Calculated properties

According to r²SCAN, hydrogen in an interstitial position (H_i) in BaAcAl6 (Amm2) has a binding energy of one added H atom of 0.59 eV, a volume that one added H atom takes up of -0.5 Å³ and a change of the cell's net moment with one H atom added of 0.00 μB.
According to r²SCAN, interstitial H in Y3Pd5 (Cmcm) has a binding energy of one added H atom of 0.09 eV, a volume that one added H atom takes up of 3.2 Å³ and a change of the cell's net moment with one H atom added of 0.00 μB.
At the r²SCAN level, interstitial H in Mo2MnB4 (Immm) shows a binding energy of one added H atom of -1.36 eV, a volume that one added H atom takes up of 2.8 Å³ and a change of the cell's net moment with one H atom added of 0.30 μB.
According to r²SCAN, hydrogen in an interstitial position (H_i) in LuFe2Si2 (I4/mmm) has a binding energy of one added H atom of -0.55 eV, a volume that one added H atom takes up of 1.9 Å³ and a change of the cell's net moment with one H atom added of -0.04 μB.
According to r²SCAN, interstitial H in La2Rh3Si5 (Ibam) has a binding energy of one added H atom of -0.21 eV, a volume that one added H atom takes up of 3.2 Å³ and a change of the cell's net moment with one H atom added of 0.00 μB.
At the r²SCAN level, hydrogen in an interstitial position (H_i) in TiW2B4 (Pmma) shows a binding energy of one added H atom of -1.59 eV, a volume that one added H atom takes up of 1.9 Å³ and a change of the cell's net moment with one H atom added of 0.00 μB.
According to r²SCAN, hydrogen in an interstitial position (H_i) in ZrTa3C4 (R-3m) has a binding energy of one added H atom of -1.57 eV, a volume that one added H atom takes up of 2.8 Å³ and a change of the cell's net moment with one H atom added of 0.00 μB.
At the r²SCAN level, hydrogen in an interstitial position (H_i) in ReOsAl3Si (Amm2) shows a binding energy of one added H atom of -1.56 eV, a volume that one added H atom takes up of 3.5 Å³ and a change of the cell's net moment with one H atom added of 0.00 μB.
At the r²SCAN level, hydrogen in an interstitial position (H_i) in LuIrSi3 (I4mm) shows a binding energy of one added H atom of -0.74 eV, a volume that one added H atom takes up of 4.7 Å³ and a change of the cell's net moment with one H atom added of 0.00 μB.
According to r²SCAN, hydrogen in an interstitial position (H_i) in NpCu4Al8 (I4/mmm) has a binding energy of one added H atom of -0.64 eV, a volume that one added H atom takes up of 2.2 Å³ and a change of the cell's net moment with one H atom added of 0.00 μB.
According to r²SCAN, interstitial H in GdPdTl (P-62m) has a binding energy of one added H atom of 0.26 eV, a volume that one added H atom takes up of 2.9 Å³ and a change of the cell's net moment with one H atom added of -44.69 μB.
At the r²SCAN level, hydrogen in an interstitial position (H_i) in B2 iron rhodium shows a binding energy of one added H atom of -0.49 eV, a volume that one added H atom takes up of 2.5 Å³, a change of the cell's net moment with one H atom added of -0.75 μB and a net moment lost on adding one H atom of 0.75 μB.
According to r²SCAN, interstitial H in YNiAl4 (Cmcm) has a binding energy of one added H atom of -0.23 eV, a volume that one added H atom takes up of 2.2 Å³ and a change of the cell's net moment with one H atom added of 0.00 μB.
According to r²SCAN, interstitial H in Pd5B2 (C2/c) has a binding energy of one added H atom of -0.30 eV, a volume that one added H atom takes up of 2.4 Å³ and a change of the cell's net moment with one H atom added of 0.00 μB.
According to r²SCAN, hydrogen in an interstitial position (H_i) in TmCuGa3 (I4mm) (remark: 4f moments left out) has a binding energy of one added H atom of -0.66 eV, a volume that one added H atom takes up of 3.6 Å³ and a change of the cell's net moment with one H atom added of 0.00 μB.
At the r²SCAN level, hydrogen in an interstitial position (H_i) in β-strontium cyanamide (R-3m) shows a binding energy of one added H atom of -1.84 eV, a volume that one added H atom takes up of -0.5 Å³ and a change of the cell's net moment with one H atom added of 1 μB.
According to r²SCAN, interstitial H in MgCN2 (R-3m) has a binding energy of one added H atom of -2.34 eV, a volume that one added H atom takes up of 2.2 Å³ and a change of the cell's net moment with one H atom added of 1 μB.
According to r²SCAN, hydrogen in an interstitial position (H_i) in CaPd5 (P4/mmm) has a binding energy of one added H atom of 0.54 eV, a volume that one added H atom takes up of 2.2 Å³ and a change of the cell's net moment with one H atom added of 0.05 μB.
At the r²SCAN level, hydrogen in an interstitial position (H_i) in SrPd5 (P6/mmm) shows a binding energy of one added H atom of 0.23 eV, a volume that one added H atom takes up of 4.2 Å³ and a change of the cell's net moment with one H atom added of 0.00 μB.
According to r²SCAN, hydrogen in an interstitial position (H_i) in Li11Ir7Pt4Ga22 (I4/mmm) has a binding energy of one added H atom of -0.66 eV, a volume that one added H atom takes up of 8.1 Å³ and a change of the cell's net moment with one H atom added of 0.00 μB.
According to r²SCAN, hydrogen in an interstitial position (H_i) in KHg2-type SrAl2 has a binding energy of one added H atom of 0.23 eV, a volume that one added H atom takes up of 4.2 Å³ and a change of the cell's net moment with one H atom added of 0.00 μB.
According to r²SCAN, interstitial H in TbNiSi3 (Cmmm) (remark: 4f moments left out) has a binding energy of one added H atom of -0.24 eV, a volume that one added H atom takes up of 0.8 Å³ and a change of the cell's net moment with one H atom added of 0.00 μB.
According to r²SCAN, interstitial H in PaCu4Al8 (I4/mmm) has a binding energy of one added H atom of -0.61 eV, a volume that one added H atom takes up of 1.9 Å³ and a change of the cell's net moment with one H atom added of 0.00 μB.
At the r²SCAN level, hydrogen in an interstitial position (H_i) in SrCa2Ni9 (R-3m) shows a binding energy of one added H atom of 0.45 eV, a volume that one added H atom takes up of 3.5 Å³ and a change of the cell's net moment with one H atom added of -0.33 μB.